Computed values

[RPBE//rev-vdW-DF2] adlayer of NO on the Al termination of NiAl(100), surface cell area 1.0 nm² (remark: not checked against measurements; the surface itself rearranges; a forced packing, past saturation): average adsorption energy per adsorbate at a coverage of 14.1 nm⁻² (negative if bound) = -1.35 eV
[rev-vdW-DF2] 1,3-cyclohexadiene on Rh(100), 1.82 nm² cell, chd: 1,3-cyclohexadiene (remark: not checked against measurements): average adsorption energy per adsorbate at a coverage of 0.6 nm⁻² (negative if bound) = -2.70 eV, average adsorption energy per adsorbate at a coverage of 1.7 nm⁻² (negative if bound) = -2.58 eV, average adsorption energy per adsorbate at a coverage of 2.2 nm⁻² (negative if bound) = -2.52 eV, average adsorption energy per adsorbate at a coverage of 2.8 nm⁻² (negative if bound) = -2.39 eV
[optB88-vdW//rev-vdW-DF2] an adlayer of CO on Al-terminated Ni2Al3(10-11), 1.21 nm² cell (remark: not checked against measurements; a forced packing, past saturation): average adsorption energy per adsorbate at a coverage of 13.2 nm⁻² (negative if bound) = -0.69 eV